Crystal & Space group & System & Method & Remark & Seebeck coefficient α for a doping density of 1e+18/cm³ at 300 K [μV/K] & Seebeck coefficient α for a doping density of 1e+19/cm³ at 300 K [μV/K] & Seebeck coefficient α for a doping density of 1e+20/cm³ at 300 K [μV/K] & Seebeck coefficient α for a doping density of 1e+21/cm³ at 300 K [μV/K] \\
\hline
Zr3Ni4Sb2As2 & I-42m & holes & r2SCAN + SOC & The undoped crystal's own electrons and holes change the coefficient by 10 μV/K or more up to 10¹⁸ per cm³ at 600 K and up to 10²⁰ at 900 K, and the second set's often at heavier doping and lower temperature too. Those values, of which some even have their sign reversed, hang on the gap, and on giving electrons and holes the same relaxation time. r2SCAN usually makes a gap too narrow. HSE06 gives these bands a gap of 0.75 eV & 604 & 407 & 217 & 73 \\
orthorhombic iron disulfide & - & p-type conduction & HSE06 + SOC & - & 498 & 303 & 128 & 38 \\
wolframite-type MgWO4 & P2/c & electrons & HSE06 + SOC & - & -617 & -420 & -231 & -95 \\
BiBaSe$_2$F & P4/nmm & p-type conduction & r2SCAN + SOC & The undoped crystal's own electrons and holes change the coefficient by 10 μV/K or more up to 10¹⁹ per cm³ at 600 K and up to 10²⁰ at 900 K, and the second set's often at heavier doping and lower temperature too. Those values, of which some even have their sign reversed, hang on the gap, and on giving electrons and holes the same relaxation time. r2SCAN usually makes a gap too narrow. HSE06 gives these bands a gap of 0.54 eV & 542 & 347 & 158 & 64 \\